According to PBEsol+DMFT, orthorhombic Si6TaTi2 (C222) has a largest local d moment surviving at long times in the paramagnet of 0.074 μ_B, a maximum short-time (τ = 0) d-shell moment of 1.631 μ_B and a ratio of the quasiparticle effective mass to the band mass of 1.070.
According to PET-OMat-S+D3(BJ) (machine-learned potential), monoclinic AsP3Se6 (Cm) has an E_f of 0.0 eV per atom.
According to GFN1-xTB (tight binding), Li substituting for Zr in ZrS (P4/nmm) (12.5% Li) has a density of states within about 0.4 eV of the Fermi energy of 2.767 states/eV per atom.
According to HSE, tetragonal CuIn2PSe2 (I-4m2) has a calculated minimum direct band gap of 0.804 eV.